Simulation summary

Within r²SCAN, an O atom (bonded to 2 Ga and 1 Zn; 2.70 Å from the defect) at an O vacancy (charge 0; the missing O was bonded to 2 Ga and 1 Zn; nearest metals Ga at 1.2 Å, Ga at 1.6 Å, Zn at 2.1 Å, Zn at 2.8 Å and Ga at 3.2 Å) in amorphous Ga-Zn oxide (Ga:Zn = 1:1) (remark: such values missed their lab check; a learned potential made the glass; the sign means little, as η is near 1) is found to have a quadrupole coupling C_Q of ¹⁷O of -4.25 MHz and a field-gradient asymmetry η of 0.91.

Within r²SCAN with semicore states, an O atom (bonded to 1 In and 2 Ga at 1.83 to 2.25 Å) in amorphous In-Ga-Zn oxide (In:Ga:Zn = 1:4:1) (defect-free, quenched sample 4) (remark: such values missed their lab check; a learned potential made the glass) is found to have a quadrupole coupling C_Q of ¹⁷O of 4.06 MHz.

Within r²SCAN, an O atom (bonded to 2 In and 1 Zn; to 2 In and 2 Zn without the defect; 3.23 Å from the defect) at an O vacancy holding one H (charge +1; as H on metal; the missing O was bonded to 2 In and 2 Zn; nearest metals Zn at 1.5 Å, In at 2.2 Å, In at 2.3 Å, Zn at 2.3 Å and Zn at 3.4 Å) in amorphous multicomponent oxide with In, Ga and Zn cations in a mole ratio of 3:1:1 (remark: such values missed their lab check; a learned potential made the glass; the sign means little, as η is near 1) is found to have a quadrupole coupling C_Q of ¹⁷O of -3.96 MHz and a field-gradient asymmetry η of 0.96.

Within r²SCAN, an O atom (bonded to 3 Ga; 3.71 Å from the defect) at interstitial H (charge +1; as a hydroxyl; nearest metals Ga at 2.4 Å, Zn at 2.5 Å, Ga at 2.5 Å, Ga at 2.6 Å and Zn at 3.3 Å) in amorphous oxide of Ga and Zn in the atomic ratio 2:1 (remark: such values missed their lab check; a learned potential made the glass) is found to have a quadrupole coupling C_Q of ¹⁷O of 5.76 MHz and a field-gradient asymmetry η of 0.30.

Within r²SCAN, an O atom (bonded to 3 Ga; 3.17 Å from the defect) at an O vacancy (charge 0; the missing O was bonded to 3 Ga; nearest metals Ga at 1.5 Å, Ga at 1.6 Å, Ga at 2.6 Å, In at 3.1 Å and Ga at 3.4 Å) in amorphous oxide of In and Ga in the atomic ratio 1:2 (remark: such values missed their lab check; a learned potential made the glass) is found to have a quadrupole coupling C_Q of ¹⁷O of 3.68 MHz and a field-gradient asymmetry η of 0.46.

An O atom (bonded to 3 In and 1 Ga; 2.62 Å from the defect) at an O vacancy (charge +2; the missing O was bonded to 2 In and 1 Ga; nearest metals In at 2.2 Å, In at 2.2 Å, Ga at 2.9 Å, In at 3.1 Å and Ga at 3.2 Å) in amorphous In-Ga oxide (In:Ga = 2:1) was studied in r²SCAN (remark: such values missed their lab check; a learned potential made the glass), where its quadrupole coupling C_Q of ¹⁷O equals -2.78 MHz and its field-gradient asymmetry η equals 0.77.

Within LAK on r²SCAN geometries, an O atom (bonded to 2 In and 2 Ga; 3.62 Å from the defect) at an O vacancy holding one H (charge +1; as H on metal; the missing O was bonded to 3 In; nearest metals In at 2.1 Å, In at 2.3 Å, In at 2.5 Å, Zn at 3.4 Å and In at 3.5 Å) in amorphous multicomponent oxide with In, Ga and Zn cations in a mole ratio of 5:1:6 (remark: such values missed their lab check; a learned potential made the glass) is found to have a quadrupole coupling C_Q of ¹⁷O of 2.88 MHz.

An O atom (bonded to 1 In, 1 Ga and 1 Zn; 3.30 Å from the defect) at interstitial H (charge -1; as a hydroxyl; nearest metals Ga at 2.3 Å, Ga at 2.4 Å, In at 2.5 Å, Ga at 2.6 Å and In at 2.9 Å) in amorphous multicomponent oxide with In, Ga and Zn cations in a mole ratio of 1:2:1 was studied in LAK on r²SCAN geometries (remark: such values missed their lab check; a learned potential made the glass; metals trap two of the electrons, and in HSE06 such forms are almost never as stable as charge +1; includes a lasting rearrangement of the glass), where its quadrupole coupling C_Q of ¹⁷O equals 5.26 MHz.

An O atom (neighbours Zn at 1.86 Å (which has 4 O), In at 2.07 Å (5 O), In at 2.09 Å (5 O); 1.98 Å from the defect) at an O vacancy (charge +2; the missing O was bonded to 2 In, 1 Ga and 1 Zn; nearest metals In at 2.5 Å, Zn at 2.5 Å, In at 2.6 Å, Ga at 3.1 Å and Ga at 3.1 Å) in amorphous multicomponent oxide with In, Ga and Zn cations in a mole ratio of 3:2:1 was studied in r²SCAN (remark: such values missed their lab check; a learned potential made the glass), where its quadrupole coupling C_Q of ¹⁷O equals 4.98 MHz and its field-gradient asymmetry η equals 0.31.

Within LAK on r²SCAN geometries, an O atom (bonded to 3 In; 3.49 Å from the defect) at interstitial H (charge -1; as H on metal; nearest metals In at 1.9 Å, In at 1.9 Å, In at 2.3 Å, In at 3.0 Å and Zn at 3.6 Å) in amorphous oxide of In and Zn in the atomic ratio 5:1 (remark: such values missed their lab check; a learned potential made the glass; usually not the lowest form at this charge) is found to have a quadrupole coupling C_Q of ¹⁷O of 4.80 MHz.

An O atom (bonded to 3 Ga; 3.61 Å from the defect) at an O vacancy holding one H (charge +1; as H on metal; the missing O was bonded to 3 Ga; nearest metals Ga at 1.8 Å, Ga at 2.2 Å, Ga at 2.3 Å, Ga at 3.1 Å and Ga at 3.6 Å) in am-Ga2O3 was studied in LAK on r²SCAN geometries (remark: such values missed their lab check; a learned potential made the glass), where its quadrupole coupling C_Q of ¹⁷O equals 4.47 MHz.

An O atom (of a hydroxyl; neighbours Zn at 1.98 Å (which has 4 O), In at 2.15 Å (5 O), Zn at 2.20 Å (4 O); H at 1.004 Å; 1.0 Å from the defect) at interstitial H (charge +1; as a hydroxyl; nearest metals Zn at 2.5 Å, Zn at 2.5 Å, In at 2.6 Å, Zn at 2.9 Å and Zn at 2.9 Å) in amorphous oxide of In and Zn in the atomic ratio 1:1 was studied in LAK on r²SCAN geometries (remark: such values missed their lab check; a learned potential made the glass), where its quadrupole coupling C_Q of ¹⁷O equals -4.39 MHz and its field-gradient asymmetry η equals 0.49.

Within r²SCAN, an O atom (bonded to 2 In and 2 Zn; 3.59 Å from the defect) at an O vacancy (charge +2; the missing O was bonded to 3 In and 1 Zn; nearest metals In at 2.3 Å, In at 2.5 Å, In at 2.6 Å, In at 2.8 Å and Zn at 2.9 Å) in amorphous oxide of In and Zn in the atomic ratio 2:1 (remark: such values missed their lab check; a learned potential made the glass; includes a lasting rearrangement of the glass) is found to have a quadrupole coupling C_Q of ¹⁷O of -2.73 MHz and a field-gradient asymmetry η of 0.54.

An O atom (bonded to 2 Ga; 3.06 Å from the defect) at interstitial H (charge -1; as H on metal; nearest metals Ga at 1.7 Å, Ga at 1.8 Å, Ga at 2.8 Å, Ga at 3.0 Å and Ga at 3.6 Å) in amorphous oxide of Ga and Zn in the atomic ratio 5:1 was studied in LAK on r²SCAN geometries (remark: such values missed their lab check; a learned potential made the glass; usually not the lowest form at this charge; includes a lasting rearrangement of the glass; the sign means little, as η is near 1), where its quadrupole coupling C_Q of ¹⁷O equals -4.13 MHz.

An O atom (bonded to 1 Ga and 3 Zn; 3.26 Å from the defect) at interstitial H (charge -1; as H on metal; nearest metals Zn at 1.6 Å, Ga at 2.9 Å, Zn at 3.0 Å, Zn at 3.2 Å and Ga at 3.4 Å) in amorphous oxide of Ga and Zn in the atomic ratio 1:2 was studied in HSE06 on r²SCAN geometries (remark: such values missed their lab check; a learned potential made the glass; usually not the lowest form at this charge), where its quadrupole coupling C_Q of ¹⁷O equals 3.19 MHz.

Within r²SCAN, an O atom (bonded to 4 Zn; 2.85 Å from the defect) at an O vacancy holding one H (charge +1; as H on metal; the missing O was bonded to 5 Zn; nearest metals Zn at 2.1 Å, Zn at 2.1 Å, Zn at 2.4 Å, Zn at 2.4 Å and Zn at 2.8 Å) in amorphous oxide of Ga and Zn in the atomic ratio 1:5 (remark: such values missed their lab check; a learned potential made the glass; the sign means little, as η is near 1) is found to have a quadrupole coupling C_Q of ¹⁷O of -2.81 MHz and a field-gradient asymmetry η of 0.96.

Within LAK on r²SCAN geometries, an O atom (bonded to 3 Ga; 3.05 Å from the defect) at an O vacancy holding one H (charge +1; as H on metal; the missing O was bonded to 3 Ga; nearest metals Ga at 1.5 Å, Ga at 1.9 Å, Ga at 3.4 Å, Ga at 3.6 Å and Ga at 3.6 Å) in amorphous oxide of In and Ga in the atomic ratio 1:5 (remark: such values missed their lab check; a learned potential made the glass; includes a lasting rearrangement of the glass) is found to have a quadrupole coupling C_Q of ¹⁷O of 5.58 MHz.

Within HSE06 on r²SCAN geometries, an O atom (bonded to 1 In and 2 Ga; 2.93 Å from the defect) at interstitial H (charge +1; as a hydroxyl; nearest metals Ga at 2.5 Å, In at 2.5 Å, Ga at 2.7 Å, In at 2.7 Å and Ga at 3.0 Å) in amorphous oxide of In and Ga in the atomic ratio 3:1 (remark: such values missed their lab check; a learned potential made the glass; includes a lasting rearrangement of the glass) is found to have a quadrupole coupling C_Q of ¹⁷O of 4.34 MHz.

Within r²SCAN, an O atom (neighbours Zn at 2.00 Å (which has 4 O), In at 2.07 Å (4 O), Zn at 2.13 Å (4 O), In at 2.20 Å (4 O); 3.01 Å from the defect) at an O vacancy holding two H (charge 0; as two H on metals; the missing O was bonded to 4 In; nearest metals In at 2.2 Å, In at 2.3 Å, In at 2.4 Å, In at 2.8 Å and Zn at 3.0 Å) in amorphous multicomponent oxide with In, Ga and Zn cations in a mole ratio of 2:1:3 (remark: such values missed their lab check; a learned potential made the glass) is found to have a quadrupole coupling C_Q of ¹⁷O of -3.40 MHz and a field-gradient asymmetry η of 0.39.

An O atom (bonded to 1 In, 1 Ga and 1 Zn; 2.59 Å from the defect) at an O vacancy holding one H (charge -1; as H on metal; the missing O was bonded to 1 Ga and 2 Zn; nearest metals Zn at 1.2 Å, Zn at 1.8 Å, Ga at 1.9 Å, Zn at 3.3 Å and Ga at 3.8 Å) in low-density amorphous structure of InGaZnO4 at 5.53 grams per cubic centimetre was studied in HSE06 on r²SCAN geometries (remark: such values missed their lab check; a learned potential made the glass; it may ionize in a larger cell; metals trap two of the electrons, and in HSE06 such forms are almost never as stable as charge +1), where its quadrupole coupling C_Q of ¹⁷O equals 5.00 MHz.

Within r²SCAN with semicore states, an O atom (bonded to 1 Ga and 3 Zn at 1.85 to 2.08 Å) in amorphous multicomponent oxide with In, Ga and Zn cations in a mole ratio of 1:3:6 (defect-free, quenched sample 5) (remark: such values missed their lab check; a learned potential made the glass) is found to have a quadrupole coupling C_Q of ¹⁷O of -3.46 MHz.

Within r²SCAN, an O atom (bonded to 1 Ga and 3 Zn; 3.02 Å from the defect) at an O vacancy (charge 0; the missing O was bonded to 2 Ga and 1 Zn; nearest metals Zn at 1.5 Å, Ga at 1.8 Å, Ga at 2.1 Å, Zn at 3.1 Å and Zn at 3.3 Å) in amorphous multicomponent oxide with In, Ga and Zn cations in a mole ratio of 1:1:2 (remark: such values missed their lab check; a learned potential made the glass; includes a lasting rearrangement of the glass) is found to have a quadrupole coupling C_Q of ¹⁷O of 3.14 MHz and a field-gradient asymmetry η of 0.34.

An O atom (bonded to 2 In and 2 Zn; 2.90 Å from the defect) at an O vacancy with one H 2.5 Å away (charge -1; as H on metal; the missing O was bonded to 2 In, 1 Ga and 1 Zn; the metals nearest to the vacant site are In at 1.8 Å, In at 1.9 Å, In at 2.7 Å, In at 3.3 Å and Ga at 3.6 Å) in amorphous multicomponent oxide with In, Ga and Zn cations in a mole ratio of 5:1:3 was studied in LAK on r²SCAN geometries (remark: such values missed their lab check; a learned potential made the glass; it may ionize in a larger cell; metals trap two of the electrons, and in HSE06 such forms are almost never as stable as charge +1), where its quadrupole coupling C_Q of ¹⁷O equals -1.70 MHz.

An O atom (bonded to 4 In at 2.08 to 2.36 Å) in amorphous multicomponent oxide with In, Ga and Zn cations in a mole ratio of 10:1:1 (defect-free, quenched sample 5) was studied in r²SCAN with semicore states (remark: such values missed their lab check; a learned potential made the glass), where its quadrupole coupling C_Q of ¹⁷O equals 3.41 MHz.